## m-HfO2, Cu_{i}-Ca_{Hf} complex, charge +2, spin 1/2, about C1 symmetry, nucleus: Hf with 7 O at 2.05 to 2.21 Å, 3.54 Å from the atom with the most spin, mean of 2 alike
PBEsol on HSE06 geometries results
remark: the isotropic part lacks core polarization
isotropic ¹⁷⁷Hf hyperfine coupling a: -8.86 MHz
axial ¹⁷⁷Hf hyperfine coupling b (A∥ = a + 2b): 0.38 MHz